First-principles data

r2SCAN+U and HSE06 gives dicesium uranium hexabromide (space group #225) an electronic contribution to the dielectric constant of 3.00, an ionic dielectric constant ε_ion of 3.79, an optical index n of 1.73, a birefringence δ of 0.000, a sub-bandgap reflectance of 0.072 and an electronic polarizability of 33.8 Å³ per formula unit.
DFT-r2SCAN gives cristobalite-type phosphoryl nitride (space group #24) a powder d_eff of 2.07 pm/V, a maximum SHG coefficient d for parallel pump and harmonic polarizations of 2.83 pm/V and a Miller's rule coefficient Δ of 0.244 pm/V.
DFT-r2SCAN predicts that PdGa5 (space group #140) has a vibrational free energy F_vib at T = 50 K of 22 meV per atom, a vibrational free energy F_vib at T = 100 K of 16 meV per atom, a vibrational free energy F_vib at T = 200 K of -10 meV per atom, a vibrational free energy F_vib at T = 298 K of -47 meV per atom, a vibrational free energy F_vib at T = 600 K of -204 meV per atom and a vibrational free energy F_vib at T = 1000 K of -473 meV per atom.
r2SCAN + SOC predicts that electrons in Cu2InGaTe4 (space group I-4) (remark: The undoped crystal's own electrons and holes change the coefficient by 10 μV/K or more up to 10¹⁸ per cm³ at 900 K, and the second set's often at heavier doping and lower temperature too. Those values hang on the gap, and on giving electrons and holes the same relaxation time. r2SCAN usually makes a gap too narrow. HSE06 gives these bands a gap of 1.00 eV) has an absolute Seebeck coefficient S(T = 300 K) at doping level N = 1e+18 cm⁻³ of -163 μV K⁻¹, an absolute Seebeck coefficient S(T = 300 K) at doping level N = 1e+19 cm⁻³ of -89 μV K⁻¹ and an absolute Seebeck coefficient S(T = 300 K) at doping level N = 1e+20 cm⁻³ of -75 μV K⁻¹.
DFT-r2SCAN gives Mg3WN4 (space group Pmn21) a frequency of the strongest Raman-active phonon of 911 cm⁻¹, a % of total integrated Raman intensity in the dominant peak of 51, a scattering efficiency of the strongest Raman line of 240 ×10⁻⁹ per cm per sr, a total Raman scattering efficiency S of 470 ×10⁻⁹ per cm per sr and a mean ε∞ of 4.57.
DFT-r2SCAN predicts that Na2PtSe2 (space group #36) has a square of the largest thickness-shear coupling factor k of 0.2 %, a maximum e31,f of a clamped film of 0.10 C/m² and a maximum thin-film energy harvesting figure of merit of 0.11 GPa.
r2SCAN+rVV10 gives SrIn2P2 (space group #166) (remark: without LO-TO splitting) a highest Γ-point phonon frequency of 282 cm⁻¹.
DFT-HSE06 predicts that the Mg(2p3/2) photoemission peak of BaMg2Sb2 (space group #164) has an EB measured from E_VBM of 49.90 eV.
DFT-r2SCAN predicts that lanthanum monosilicate (space group #15) has an electronic contribution to the dielectric constant of 3.48, an ionic dielectric constant ε_ion of 12.9, an optical index n of 1.87, a birefringence δ of 0.053, a sub-bandgap reflectance of 0.091 and an electronic polarizability of 13.3 Å³ per formula unit. In experiments on La2SiO5 (P21/c), the refractive index is 1.855 (at 589 nm, middle principal value).
HSE06 + SOC predicts that holes in BaNbO3 (space group P63/mmc) has an absolute Seebeck coefficient S(T = 300 K) at doping level N = 1e+18 cm⁻³ of 552 μV K⁻¹, an absolute Seebeck coefficient S(T = 300 K) at doping level N = 1e+19 cm⁻³ of 354 μV K⁻¹, an absolute Seebeck coefficient S(T = 300 K) at doping level N = 1e+20 cm⁻³ of 166 μV K⁻¹ and an absolute Seebeck coefficient S(T = 300 K) at doping level N = 1e+21 cm⁻³ of 43 μV K⁻¹.
r2SCAN+rVV10 gives ordered Mg0.8Zn0.2Se (space group #160) (calculated at 300 K) a κ_lat (a axis) of 15 W/mK, a phonon thermal conductivity along b of 15 W/mK and a c-axis lattice thermal conductivity of 11 W/mK.
r2SCAN+rVV10 predicts that ordered In2Se0.5S2.5 (space group #59) has a computed min. direct gap of 0.80 eV.